First-principles data

According to r2SCAN+rVV10, free-standing 2H-MoS2 monolayer with Si at the Mo site (remark: such values missed their lab check) has a donor level (+1/0) above Ev of -0.08 eV, a donor level (+1/0) below Ec of 1.85 eV, an ε(+1/0) − E_vac of -6.24 eV, an acceptor level (0/-1) above Ev of 1.05 eV, an acceptor level (0/-1) below Ec of 0.72 eV and an ε(0/-1) − E_vac of -5.11 eV. At the scalar-relativistic ωB97M-V level, an isolated pair of neutral Mo and Pb atoms (lowest electronic state found, classical scattering by the repulsive part of the potential, by centre-of-mass energy) (remark: not checked against measurements) shows a cross section for momentum transfer at an energy of 100 eV of 5.76 Å², a cross section for momentum transfer at an energy of 300 eV of 3.66 Å², a cross section for momentum transfer at an energy of 1000 eV of 2.09 Å² and a cross section for momentum transfer at an energy of 3000 eV of 1.17 Å². According to rev-vdW-DF2//r2SCAN+rVV10, the reaction [C4H9S]* + GaMe3 → Me* + [C4H9S]GaMe2 (GaMe3 = trimethylgallium) at a full inhibitor layer of butanethiol (bound by BuSH → C4H9S* + ½ H2; 5.9 per nm²), less one molecule per cell, on clean (110) surface of molybdenum (1.54 nm² supercell) (remark: not checked against measurements; from a constrained structure, not a true saddle; the top may be a constrained point on the way into the layer) has an ETS relative to the separated reactants of 0.97 eV and a transition-state energy relative to the adsorbed state of 1.33 eV. At the HSE06 on r2SCAN geometries level, a Ga atom (bonded to 5 O; to 4 O without the defect; 2.96 Å from the defect) at interstitial H (charge +1; as a hydroxyl; nearest metals Zn at 2.5 Å, In at 2.6 Å, Ga at 3.0 Å, In at 3.0 Å and In at 3.2 Å) in amorphous InGaZnO4 (remark: such values missed their lab check; a learned potential made the glass; includes a lasting rearrangement of the glass) shows a nuclear quadrupole coupling constant C_Q of ⁷¹Ga of 30.4 MHz. At the DFT (r2SCAN) level, an ordered alloy with Be substituting for 1 of 8 Ga atoms in GaN [P63mc, No. 186] (wurtzite phase, neutral Ga7BeN8 cell with P3m1 symmetry, under uniaxial tensile stress in the [0001] direction) shows a [2-1-10] lateral strain at a longitudinal tensile strain of 9.7% of -1.4 %, a [2-1-10] lateral strain at a longitudinal tensile strain of 10% of -1.1 % and a [2-1-10] lateral strain at a longitudinal tensile strain of 12.5% of -1.1 %. According to rev-vdW-DF2, Al(CH3CH(CH2)CH3)2I adsorbed on Al-terminated Al3Ti(110) (remark: some starts fell apart, so it may be short-lived) has an Al–I bond length in the adsorbate of 3.00 angstrom. At the rev-vdW-DF2 level, the reaction Ir(EtCp)(cod)* → Ir(cyclo[CCH2CH2CHCHCH2CH2CH])(EtCp)* + H* on Ir(111) (cod: 1,5-cyclooctadiene) shows a length of the breaking C-H bond in the transition state of 1.68 angstrom, a transition-state imaginary-mode wavenumber with immobile slab atoms, sign dropped of 832 1/cm, a q_Bader(ads) at the TS of 0.23 e and a ZPE correction to the forward barrier of -0.23 eV. According to CCSD(T)//ωB97X-D3(BJ), ion-pair production in the gas phase (e + CF3COOH → CF3CO⁺ + OH⁻ + e) (parent molecule: trifluoroacetic acid) (remark: not checked against measurements) has a thermodynamic threshold (T = 0 K) of 11.41 eV. According to RPBE//r2SCAN+rVV10, the etch step (*O)3SiBr + HF(g) + H2O(g) → (*O)2SiBrF + *OH + H2O(g) (HF breaking the Si-O back bond, with H2O as the proton's relay) on α-cristobalite SiO2 cut along the (101) plane and hydroxylated to 4.9 Q³ Si–OH groups per nm² (1.63 nm² surface cell) (remark: r2SCAN+rVV10 missed its lab check on barriers) has a ΔE‡ relative to the adsorbed reactants of 1.63 eV, a TS energy relative to isolated reactants of 0.87 eV and a reverse barrier from an intermediate of 0.26 eV. At the HSE06 on r2SCAN geometries level, an O atom (bonded to 1 In and 2 Zn; 3.65 Å from the defect) at an O vacancy holding one H (charge -1; as H on metal; the missing O was bonded to 3 In and 1 Zn; nearest metals Zn at 1.8 Å, In at 1.8 Å, In at 2.2 Å, Zn at 2.9 Å and In at 3.2 Å) in a-InZnO (In:Zn = 2:1) (remark: such values missed their lab check; a learned potential made the glass; it may ionize in a larger cell; metals trap two of the electrons, and in HSE06 such forms are almost never as stable as charge +1) shows a ¹⁷O quadrupole coupling constant (C_Q) of 3.98 MHz. According to DFT (r2SCAN), an ordered alloy with Ga substituting for 1 of 4 In atoms in InP [F-43m, No. 216] (neutral In3GaP4 supercell, space group P-43m, (111)[11-2] shear, all other stress components relaxed) has a minimum In–P distance at maximum stress among atoms that are neighbors in the unstrained crystal of 2.54 angstrom, a max. In-P interatomic distance at max. stress (zero-strain neighbor list) of 2.66 angstrom, a minimum Ga–P distance at maximum stress among atoms that are neighbors in the unstrained crystal of 2.37 angstrom and a max. Ga-P interatomic distance at max. stress (zero-strain neighbor list) of 2.45 angstrom. According to HSE06 (partly with r2SCAN force constants) + T-matrix and Boltzmann transport, Ti on Ga's site in β-Ga2O3 [C2/m] (octahedral Ga site, charge +1, no free-carrier scattering, 1e20 defects/cm³, axes b < c < a) (remark: the same calculation in r2SCAN missed its lab check on dopants that give free carriers; the defect's scattering is probably a little low; the change in the bonds probably reaches beyond the atoms calculated) has a lattice thermal conductivity κ_lat in the [100] direction at 300 K of 11.9 W/m-K, a lattice contribution to the thermal conductivity along [010] at 300 K of 19.0 W/m-K and a lattice contribution to the thermal conductivity normal to both the a and b axes at 300 K of 16.0 W/m-K. According to r2SCAN+rVV10, the reaction [CHO2]* + Ru(tmm)(CO)3 → [CHO2]Ru(tmm)(CO)2* + CO (Ru(tmm)(CO)3 = tricarbonyl(trimethylenemethane)ruthenium) at a full inhibitor layer of HCOOH (bound by HCOOH → CHO2* + ½ H2; 7.6 per nm²) on clean (0001) surface of ruthenium (1.57 nm² supercell) (remark: an unconfirmed saddle) has a dTS(Ru–O), reacting atoms of 2.73 angstrom and a dTS(Ru–C), reacting atoms of 2.70 angstrom. According to transition-state theory on r2SCAN+rVV10, the reaction Mo(MeCp)(CO)2(NO) → Mo(MeCp)(CO)2* + NO* (Mo(MeCp)(CO)2(NO) = dicarbonyl(methylcyclopentadienyl)(nitrosyl)molybdenum) on clean (0001) surface of cobalt (in-plane cell area 0.84 nm², pressure of the gas 10 Pa) (remark: this method missed its lab check on sticking probabilities; a higher saddle may lie on the way; other bonds change too; the product can fall back, so it assumes a further step that takes 1 s; with estimated vibrations) has a log10 of the net rate per site in s⁻¹ at 150 °C, ignoring competing reactions of 0.5, a log10 of the net rate per site in s⁻¹ at 250 °C, ignoring competing reactions of 0.6, a log10 of the net rate per site in s⁻¹ at 350 °C, ignoring competing reactions of 0.6 and a log10 of the net rate per site in s⁻¹ at 450 °C, ignoring competing reactions of 0.6. At the B2GP-PLYP-D3(BJ)//ωB97X-D3(BJ) level, e + TiH2Cl → H + TiHCl+ + 2e (dissociative ionization, gas phase) (remark: not checked against measurements) shows a thermodynamic threshold (T = 0 K) of 10.26 eV. According to r2SCAN-D4/SMD//B3LYP-D4, the aqueous cleavage of the Si-N bond of Si(NHSiH3)2(OH)-NHSiH3 (a cluster model of silicon nitride) by NH3 (3 further explicit waters, etchant at 1 mol/L, associative path) (remark: this method missed its lab check; in ωB97M-V/SMD it lies below a neighboring minimum, so is no barrier from that side) has a Gibbs free energy of TS2 (Si–N bond cleavage) relative to the separated reactants at 25 °C of 77.6 kJ/mol. According to scalar-relativistic r2SCAN, a single gas-phase pair of neutral Rb and Mo atoms (lowest-energy spin-unrestricted solution found) has an expectation value of S² at a separation of 1.4 Å of 3.76, an expectation value of S² at a separation of 1.5 Å of 3.76, an expectation value of S² at a separation of 1.6 Å of 3.77, an expectation value of S² at a separation of 1.8 Å of 3.79, an expectation value of S² at a separation of 2 Å of 8.81 and an expectation value of S² at a separation of 2.2 Å of 8.85. At the r2SCAN-D4//ωB97X-D3(BJ) level, gas-phase negative ion formation via e⁻ + ReOF3 → ReF3⁻ + O (remark: not checked against measurements) shows a thermodynamic threshold (T = 0 K) of 4.78 eV. At the DFT (r2SCAN) level, oxygen vacancy near the a-HfO2/a-InGaZn4O7 interface (depth in a-HfO2 = 1.0 Å, relative to interface 1) (remark: one site in one model; shallow levels aren't counted; the defect moves or rebonds away from this site; a lower structure may be missing) shows a stable charge state across the a-InGaZn4O7 band gap of 2 e. At the scalar-relativistic Hartree-Fock level, a single gas-phase pair of neutral Mg and Zn atoms (lowest state found, impact parameter b = 0, vs. Ecm) (remark: not checked against measurements) shows a r_min at 1 eV of 2.445 angstrom, a r_min at 3 eV of 2.007 angstrom, a r_min at 10 eV of 1.515 angstrom, a r_min at 30 eV of 1.167 angstrom, a r_min at 100 eV of 0.887 angstrom and a r_min at 300 eV of 0.667 angstrom. According to RPBE//rev-vdW-DF2, the reaction HF* → F* + H* on Si-terminated tetragonal MoSi2(112) precovered with 14.5 F per nm² (surface cell area 1.24 nm²) (remark: not checked against measurements; the surface itself rearranges; an adsorbed state may be short-lived; the layer has a lower arrangement that the search missed; may include a further rebuilding of the surface) has a reaction energy with each species adsorbed separately of -0.68 eV. At the ωB97M-V//ωB97X-D3(BJ) level, the gas-phase dissociation pyrimidine⁺ (rearranged) → C4H3N2⁺ (SMILES [c]1cncnc1) + H (remark: not checked against measurements) shows a dissociation energy at 0 K of 4.47 eV. At the DFT (PBEsol) level, polar o-phase (Pca21) ZrO2 containing uncompensated O vacancies at a site concentration of 1.56% ((111) film, ε_biaxial = 0%, Zr32O63 per cell, monodomain, long axis ∥ x_1, P (vs. fluorite) along +x_3) (remark: not checked against measurements) shows a piezoelectric charge constant d33,f of a clamped film, perpendicular to the film plane of -2.10 pm/V. According to LAK + Boltzmann transport with a constant mean free path, Ba5Al5Pb [P-6m2, No. 187] (r2SCAN-optimized geometry) (remark: not checked against measurements) has an orbital contribution to the transverse MR ratio (3-axis avg., B·λ = 100 T·nm) of 1.0 %, an orbital contribution to the transverse MR ratio (3-axis avg., B·λ = 1000 T·nm) of 28 %, an orbital magnetoresistance with field parallel to current (average of three axes, B times mean free path = 100 T nm) of 0.18 % and an orbital magnetoresistance with field parallel to current (average of three axes, B times mean free path = 1000 T nm) of 3.1 %.